Al1 Hf3 Mn4 [#166] by LAK → density of states within about 0.2 eV of the Fermi energy 0.921 states/eV per atom, spin polarization around the Fermi energy -54.53 %, maximum atom-resolved spin moment 3.459 μB